DFT results

LiNi$_4$CrO$_6$ [#12] / r²SCAN+U+rVV10 / density 6.05 g/cm³ / energy above competing phases 16 meV/atom
lithium tetrafluoroaurate (LiAuF$_4$) [#36] / r²SCAN+rVV10 / density 6.08 g/cm³ / cohesive energy 3.35 eV/atom
HfNb$_2$Te$_9$ [#11] / r²SCAN+rVV10 / density 7.47 g/cm³ / energy above competing phases 45 meV/atom / cohesive energy 4.05 eV/atom / states at Fermi level 0.28 per eV per atom
K$_2$AcF$_5$ [#63] / r2SCAN meta-GGA / density 4.38 g/cm³ / energy above competing phases 100 meV/atom / cohesive energy 4.87 eV/atom